Calculated properties

According to harmonic transition-state theory on rev-vdW-DF2, (CH3)3CN ligand loss from Ta((CH3)3CN)(NH3)* to give Ta(NH3)* and (CH3)3CN* on the N-terminated ε-TaN(10-11) surface (remark: this method missed its lab check on barriers; the saddle has no imaginary mode on a rigid slab) has a log10 of the forward rate constant in s⁻¹ at 200 °C of 2.8, a log10 of the forward rate constant in s⁻¹ at 300 °C of 4.5, a log10 of the forward rate constant in s⁻¹ at 400 °C of 5.7 and a 300 °C reverse rate constant per site at unit coverages, log10(k/s⁻¹) of 4.0. At the r2SCAN+rVV10 level, a PbTiO3(001) thin-film capacitor (polar tetragonal P4mm phase) with Ni-terminated NiAl(001) electrodes at zero bias (short circuit) (17 cation planes thick, ending in PbO, CsCl-type NiAl strained to fit the film, abrupt single-domain model, planes counted from the interface that the polarization points away from) (remark: not checked against measurements) shows a DOS at the Fermi level in cation layer 7 of 2.7e-06 per eV per cation, a DOS at the Fermi level in cation layer 8 of 2.1e-06 per eV per cation, a DOS at the Fermi level in cation layer 9 of 2.4e-07 per eV per cation, a DOS at the Fermi level in cation layer 10 of 2.1e-06 per eV per cation, a DOS at the Fermi level in cation layer 11 of 1.2e-06 per eV per cation and a DOS at the Fermi level in cation layer 12 of 3.5e-05 per eV per cation. According to harmonic transition-state theory on rev-vdW-DF2, the bond-breaking step Si2H6* → SiH3SiH2* + H* on fluorine-precovered molybdenum (110), 10.7 F nm⁻² (1.12 nm² cell) (remark: this method missed its lab check on clean surfaces' barriers; the layer rearranges into a higher form than its reference, and a lower one may exist; the layer has a lower arrangement that the search missed) has a 300 °C reverse rate constant per site at unit coverages, log10(k/s⁻¹) of -6.2. At the LDA level, AlN (wurtzite), Y content 25% of cation sites (stress-free, one quasi-random Al36Y12N48 cell, uniform polarization reversal through the layered hexagonal structure) shows a c-axis spontaneous polarization, half the polarization change on switching of 112.5 μC cm⁻². At the HISS level, nitrogen incorporated in place of oxygen in an amorphous oxide of In, Ga and Zn in the atomic ratio 1:2:1 (at an O site originally bonded to Ga at 1.88 Å, Ga at 1.93 Å, Ga at 1.98 Å) (remark: a learned potential made the glass; not checked against measurements, and a related check on crystals missed; a single hole may be bound too weakly; one site in one model) shows a trap depth E_c − E_t (+1/0) of 1.34 eV and a trap level E_t − E_v (+1/0) of 2.25 eV. At the r²SCAN level, an In atom (neighbours O at 2.11, 2.15, 2.16, 2.24, 2.34 and 2.53 Å; nearest metal Ga at 3.14 Å; 2.52 Å from the defect) at interstitial H (charge 0; as H on metal; nearest metals Zn at 1.7 Å, In at 2.5 Å, Ga at 2.6 Å, In at 2.7 Å and In at 2.7 Å) in amorphous In-Ga-Zn-O (In:Ga:Zn = 2:1:1) (remark: a learned potential made the glass; this method's Ga and In couplings were 30 to 70% too small in two measured radicals; the isotropic part lacks core polarization; this form is never the stable one in HSE06) shows an isotropic hyperfine interaction with the indium-115 nucleus of -100 MHz, a ¹¹⁵In hyperfine coupling tensor principal component (smallest in magnitude) of -97.0 MHz, a ¹¹⁵In hyperfine coupling tensor principal component (intermediate in magnitude) of -102 MHz and a largest-magnitude principal value of the ¹¹⁵In hyperfine tensor of -102 MHz. According to LDA, O-deficient orthorhombic Pca2_1 Hf0.5Zr0.5O2 with uncompensated vacancies on 3.12% of the O sites (stress-free, one quasi-random Hf16Zr16O62 cell, uniform polarization reversal with oxygen crossing the cation planes, through Pbcm) (remark: the same calculation in r2SCAN+rVV10 missed its lab check; real films switch at far lower fields) has an intrinsic coercive field from the maximum slope of the switching path, forward of 14.2 MV/cm and an intrinsic coercive field from the maximum slope of the switching path, backward of 14.1 MV/cm. At the HSE06 level, one Cl atom replacing one O atom in amorphous In-Ga oxide (In:Ga atomic ratio 1:2) (at an O site originally bonded to Ga at 1.83 Å, In at 2.06 Å, In at 2.15 Å, Fermi level at the conduction band minimum, against ½Cl2 and ½O2) (remark: a learned potential made the glass; not checked against measurements; one site in one model) shows an energy required to form the defect in charge state +1 of 2.29 eV and an energy required to form the defect in charge state -1 of 3.00 eV. At the r²SCAN level, the NiAl(110)/O-terminated α-quartz SiO2(0001) coincidence interface with Cl substituted on Ni sites (substituting for Ni 0.4 Å from the interface plane, one solute atom per 1.74 nm², matched at 15:8 surface cells, rotated by 30°, SiO2 strained by 2.9% and 0.8%) (remark: not checked against measurements; an idealized interface, with no sites tried inside the SiO2; the partner has distorted; the solute relaxes over 1 Å off that site) shows an E_seg vs. substitutional solute in bulk NiAl (E_seg < 0: segregation favored) of -5.57 eV. At the transition-state theory on rev-vdW-DF2//r2SCAN+rVV10 level, the reaction O-H* + Ru(EtCp)2 → O-Ru(EtCp)* + EtCpH (Ru(EtCp)2 = bis(ethylcyclopentadienyl)ruthenium) at a full inhibitor layer of trimethoxy(propyl)silane (bound by Si(nPr)(OMe)3 + H* → SiC5H13O2* + CH4O; 2.5 per nm²) on amorphous HfO2 with 6.7 OH/nm² (1.19 nm² cell, gas at 10 Pa) (remark: not checked against measurements; from a constrained structure, not a true saddle; one patch of a glass that a learned potential made; with estimated vibrations) shows an Arrhenius activation energy at 250 °C, relative to the adsorbed state of 4.59 eV, a base-10 logarithm of the unimolecular rate constant from the adsorbed state in s⁻¹ at 250 °C of -31.8 and a base-10 logarithm of the reactive sticking coefficient, 250 °C of -45.0. According to PBE0-D3(BJ)//ωB97X-D3(BJ), the gas-phase bond fission of InF2(OH) yielding InF(OH) + F (remark: not checked against measurements) has a bond dissociation energy D_0 of 4.28 eV. According to r²SCAN, interstitial N in alpha-quartz GeO2 in P3121 (in the lowest form on its migration path) (remark: a rival form or path lies close; not checked against measurements) has a relaxation volume ΔV_rel of the -1 charge state, Fermi energy at the valence band edge of 7.4 Å^3 and a relaxation volume in charge state -1 with the Fermi level at the conduction band minimum of 0.7 Å^3. At the HSE06-D3(BJ)//r2SCAN+rVV10 with a ωB97M-V cluster correction level, the reaction SiH3(g) + H* → SiH4(g) (abstraction by a radical) at a surface Si atom on hydrogen-covered (111) surface of silicon (1.15 nm² cell) (remark: r2SCAN+rVV10 missed its lab check on barriers; no saddle was found) shows an overall activation energy (maximum energy increase from any state to any later state, including desorption) of 0.19 eV. At the r²SCAN level, B20 CoSi(201)-Si surface, clean and flat (cut with its top layer 0.37 Å above the next (Si) layer, primitive surface cell) shows a Δd_12 of -37.8 %. At the r2SCAN with HSE06 band edges + a hydrogenic model with r2SCAN's band mass level, the point defect P_Ge in diamond-cubic germanium in Fd-3m (in the growth that favours it most, with chemical potentials relative to the elements of -0.05 eV for P and 0 eV for Ge) (remark: an unsure finite-size correction; not converged with the cell's size; not checked against measurements) shows a defect formation energy of the 0 charge state for E_F at the valence band edge of 0.90 eV. According to HSE06 (relaxed in HSE06), interstitial fluorine in amorphous indium gallium zinc oxide (In:Ga:Zn = 2:2:1) (at a site where it rests at charge -1 as a fluoride ion, with F bonded to Ga at 2.15 Å, Ga at 2.25 Å, In at 2.27 Å, Fermi level at the conduction band minimum, against ½F2) (remark: a learned potential made the glass; not checked against measurements; one site in one model) has an energy required to form the defect in charge state -1 of -2.89 eV. According to r2SCAN with a full core hole, an O atom (neighbours Zn at 1.99 Å (which has 4 O), In at 2.07 Å (5 O), In at 2.09 Å (5 O)) in amorphous In-Ga-Zn-O (In:Ga:Zn = 3:1:1) (defect-free, quenched sample 2, 1 eV broadening, energy scale calibrated to ZnO's measured peak) (remark: not checked against measurements; a learned potential made the glass) has a maximum cross-section σ_max of the 1st of 3 O K-edge absorption peaks of 0.82 Mb, an O K-edge absorption cross section at the 2nd of 3 peaks of 0.76 Mb and a σ_abs at the 3rd of 3 O K-edge peaks of 0.60 Mb. According to DD-r2SCAN, the point defect Mn_Ga in zincblende gallium(III) arsenide in F-43m (net spin 4 μB at charge 0 and 5 μB at charge -1) (remark: depends on the cell's size) has a generalized coordinate change ΔQ, charge states 0/-1 of 1.06 amu^½ Å and a ΔR_max between charge states 0 and -1 of 0.04 Å. According to r²SCAN, an O atom (of a hydroxyl; neighbours Ga at 2.07 Å (which has 5 O), In at 2.24 Å (6 O), In at 2.26 Å (6 O); H at 0.978 Å; 0.98 Å from the defect) at interstitial H (charge +1; as a hydroxyl; nearest metals In at 2.4 Å, Ga at 2.5 Å, In at 2.6 Å, Ga at 3.0 Å and Ga at 3.4 Å) in non-crystalline In-Ga oxide of metal composition In:Ga = 1:5 (remark: not checked against measurements; a learned potential made the glass; without the cell's charged background, about 0.2 eV higher per unit of positive charge; with the core hole its sign may differ) has an initial-state O 1s binding energy relative to the average for oxygen in the defect-free film of 0.75 eV and an initial-state O 1s core-level binding energy shift relative to the same atom in the defect-free structure of 1.18 eV. At the HSE06 level, fluorine incorporated in place of oxygen in an amorphous oxide of In, Ga and Zn in the atomic ratio 2:3:1 (at an O site originally bonded to Ga at 1.84 Å, Ga at 1.87 Å, In at 2.07 Å) (remark: a learned potential made the glass; not checked against measurements; one site in one model) shows a reaction energy ΔE for V_O (charge 0) + ½F2 → filled site (charge +1) with E_F at the conduction band minimum (negative if favourable) of -3.58 eV and a reaction energy ΔE for V_O (charge +2) + ½F2 → filled site (charge +1) with E_F at the conduction band minimum (negative if favourable) of -5.17 eV. At the BEEF-vdW on rev-vdW-DF2 geometries level, an ordered monolayer of the phosphonic acid C12H27O3P (R-PO(OH)2 → RPO3H* + ½ H2, R = dodecyl) on clean Rh(111) (3.22 molecules per nm², 1 per cell) (remark: this kind of calculation missed its lab check; such changes were mostly too negative) shows a ΔWF upon coating of -1.22 eV. According to ωB97M-V//ωB97X-D3(BJ), the reaction ZnFCl⁺(g) → ZnF(g) + Cl⁺(g) (remark: not checked against measurements) has a ΔE of dissociation at 0 K of 5.37 eV. According to ωB97M-V/SMD//B3LYP-D4, the oxidative attack of H2O2 together with HCl on the Si–Si bond of the silicon model cluster SiH2(SiH3)-SiH3 in water (3 further explicit waters, etchant at 1 mol/L, its parts already together, one-step oxidation) (remark: this method missed its lab check) has a Gibbs energy of activation at 25 °C taken as the largest increase from the reactants or any preceding minimum of 143.0 kJ mol⁻¹ and a base-10 logarithm of the per-bond Eyring rate in s⁻¹ at 25 °C and a pre-associated etchant concentration of 1 mol L⁻¹ of -12.3. At the B2GP-PLYP-D3(BJ)//ωB97X-D3(BJ) level, the gas-phase dissociative electron attachment e⁻ + SiH2(nPr) → SiH(nPr) + H⁻ (remark: not checked against measurements) shows a thermochemical threshold at 0 K of 2.35 eV. At the r2SCAN+rVV10 level, SiH3(NiPr2) adsorbed on amorphous SiO2 with 4.1 OH per nm² (coverage 0.69 per nm², intact) (remark: this method missed its lab check; one small patch, and a learned potential made the glass; the surface is metastable, as it has a lower form; at best metastable, as a reacted form is lower in r2SCAN+rVV10) shows an adsorption energy, defined as E(adsorbate/surface) − E(surface) − E(free adsorbate) of -0.88 eV. At the r²SCAN level, an interstitial Mo in organosilicate glass (SiCOH) with a methyl-to-Si ratio of 1 (charge 0, mean over cells' lowest sites) (remark: the glass is a bond-switching model) shows a Q_B(Mo) of 1.02 e and a total magnetisation of 4 Bohr magnetons. At the r2SCAN on r2SCAN+rVV10 geometries level, a C atom (in CH3Cl2Si; bonded to 3 H and Si) of reacted SiMeCl3 (split into CH3Cl2Si (on Ru) and Cl (on Ru)) on clean Ru(0001) (coverage 0.99 per nm²) (remark: other products may be lower) shows a C Bader charge (ground state) of -0.73 e, a net Bader charge of the core-ionized carbon atom, core-hole charge included of -1.40 e and an increase in the adsorbate's Bader electron population with the core hole (an overestimate of the charge transfer) of 0.72. At the r2SCAN molecular dynamics level, the recoil ejection of NH2 from the surface of β-Si3N4(0001) with 6.0 NH2 and 6.0 NH per nm² (kick along the outward normal to the group NH2 as a whole, which has 1 N-Si bond to the surface and whose N lies 0.86 Å below the highest atom, 1.50 nm² cell at 0 K) (remark: not checked against measurements) shows an estimated final outward KE of escaped NH2 following a recoil of 5.573 eV of 0.01 eV, an estimated final outward KE of escaped NH2 following a recoil of 5.88 eV of 0.38 eV and an estimated final outward KE of escaped NH2 following a recoil of 6.995 eV of 1.54 eV. According to PBEsol, zinc blende AlN with Ca on 25% of the cation sites and Zr on 25% of the cation sites (stress-free, one quasi-random Al24Ca12Zr12N48 cell) (remark: the same calculation in HSE06 missed its lab check) has a calculated E_gap (counting any defect levels) of 1.41 eV. According to PBEsol at r2SCAN's lattice, a nearest-neighbor Al_Ga–V_O pair in indium gallium zinc oxide in P2/m (Ga and Zn ordered in rows, charge +2, C1 symmetry, local vibrational mode: the 3rd highest of 4, mostly of atoms other than the defect's Al) (remark: its lab check passed, but had no case like this; the structure may be metastable in r2SCAN; may lie within the host's longitudinal optical band) has a wave number within the harmonic approximation of 710 cm-1. At the r2SCAN+rVV10//rev-vdW-DF2 level, the reaction SiH4* → SiH3* + H* on Si-terminated CoSi2(111) precovered with 3.6 CO per nm² (1.12 nm² cell) (remark: not checked against measurements) shows a reaction energy for separately adsorbed reactants and products of -0.68 eV. According to ωB97M-V/SMD//B3LYP-D4, HF + GeF3(OSiH3) → SiH3(OH) + GeF4 (in water) (undissociated molecules at 1 mol/L in pure water, no explicit solvent) (remark: checked against only a few measurements; the continuum hydrates HF too weakly) has a G(products) − G(reactants) at 25 °C of -3.0 kJ mol⁻¹ and a reaction electronic energy of 1.5 kJ mol⁻¹.